* SnWMoSe6 in P3m1: HSE06 computed energy gap 0.00 eV
* In6Ga2Se5S3 in Pm, -0.8% biaxial strain in the (001) plane: PBEsol+D3(BJ) computed energy gap 0.62 eV